At the HSE level, Co4AgCu (Amm2) shows a DOS near EF (about ±0.2 eV) of 0.367 states/eV per atom, a spin polarization near the Fermi level of -34.43 % and a largest on-site spin moment of 2.076 Bohr magnetons. According to vdW-DF-cx, CuHfF6 (R-3m) (at the lattice parameters of MnHfF6) has a DOS near EF (about ±0.2 eV) of 0.856 states/eV per atom.